Task: estimate the r2SCAN+rVV10 result for an O vacancy near the interface of monoclinic HfO2 with its (001) face on amorphous SiO2 (6.0 Å into the amorphous SiO2 from interface 1, total charge 0, reaction: Si-Si + NH3 → Si-NH2 + H-Si) (remark: one path at one site in one model; not checked against measurements).
Answer: energy of the initial state relative to the neutral site alone and NH3 in the gas -0.21 eV, energy of the transition state relative to the neutral site alone and NH3 in the gas 1.63 eV and energy of the final state relative to the neutral site alone and NH3 in the gas -0.59 eV